Simulation summary

PdGeF6 (space group P-31c)
functional: r2SCAN shifted to the HSE06 gap
refractive index at 589 nm (across c): 1.58
refractive index at 589 nm (along c): 1.60

rhombohedral Y4IrPd2 (space group R-3m, #166)
functional: DFT-r2SCAN
states at Fermi level with spin-orbit coupling: 0.39 per eV per atom

monoclinic BiAlTe3 (space group P21/m, #11)
functional: r2SCAN+rVV10
mean Bader basin volume (Bi): 28.8 Å³
mean Bader basin volume (Al): 8.6 Å³
mean Bader basin volume (Te): 48.2 Å³

orthorhombic Sr2La6Cu3TiO16 (space group Cmmm, #65)
functional: DFT-r2SCAN
net moment: 0.00 μB/atom

rhombohedral CsTlAl2Cl8 (space group R-3, #148)
functional: r2SCAN shifted to the HSE06 gap+SOC
refractive index at 589 nm (across c): 1.72
refractive index at 589 nm (along c): 1.71

Mg4Pd2PtAu (space group R-3m)
functional: DFT-r2SCAN
mean Bader basin volume (Mg): 5.4 Å³
mean Bader basin volume (Pd): 24.2 Å³
mean Bader basin volume (Pt): 29.6 Å³
mean Bader basin volume (Au): 28.8 Å³

Y5Sb4Se (space group Immm)
functional: r2SCAN+rVV10
mean Bader basin volume (Y): 16.7 Å³
mean Bader basin volume (Sb): 41.5 Å³
mean Bader basin volume (Se): 34.7 Å³

orthorhombic Sc2RhIrGa4 (space group Amm2, #38), iridium-193 Mössbauer spectra
functional: DFT-r2SCAN
isomer shift against Ir metal (Ir): 0.54 mm/s